Task: estimate the ωB97M-V//ωB97X-D3(BJ) result for gas-phase abstraction from RhH(PF3)4 by atomic chlorine to form Rh(PF3)4 and HCl (remark: this method missed its lab check on activation energies).
Answer: activation enthalpy ΔH‡ at 298 K for the doublet pathway from isolated reactants -57.1 kJ/mol

Q: What does r²SCAN-D4//ωB97X-D3(BJ) give for the gas-phase protolysis NiCp(NO) + HI → NiI(NO) + CpH (remark: the same calculation in ωB97M-V missed its lab check on activation energies; spin-contaminated)?
A: The H(TS) − H(separated reactants) at 298 K on the singlet (S = 0) surface is 78.0 kJ/mol.